## MoTaW2 (110) [P4mm, No. 99], 9.0 Å film
r²SCAN+D3(BJ)-ATM results
electron work function: 4.71 eV

## C2Hf2NZr (11-20) [P3m1, No. 156], 6.5 Å film
r2SCAN results
electron work function: 3.12 eV

## MnNb8 (100) [I4/mmm, No. 139], 14.5 Å film
optPBE-vdW results
electron work function: 3.96 eV

## Y2IrSi2 [C2/m], (010) surface, 4.2 Å film
PBEsol results
electron work function: 3.41 eV

## InZnZr4 (110) [C2/m, No. 12], 7.2 Å film
r2SCAN results
electron work function: 3.87 eV

## GaPdRhZn, film with its surfaces parallel to the (110) planes, about 8 Å thick, with Sn for the outermost Ga
r2SCAN results
electron work function: 4.65 eV

## Al2RhTa (110) [P4/mmm, No. 123], 8.3 Å film
HSEsol results
electron work function: 4.41 eV

## GePdPt (100) [I-4m2, No. 119], 7.9 Å film
HSE06 results
electron work function: 4.92 eV

## Pd6Sb2Si (10-10) [P-62m, No. 189], 12.1 Å film
r2SCAN results
electron work function: 4.65 eV

## Cu2Hf3PtZn3 (10-10) [P-62m, No. 189], 5.9 Å film
r²SCAN+SOC results
electron work function: 3.74 eV

## Mg4Pt3 (0001) [R-3m, No. 166], 14.1 Å film
GAM results
electron work function: 3.27 eV

## Mo4V (010) [C2/m, No. 12], 6.6 Å film
PBEsol results
electron work function: 4.82 eV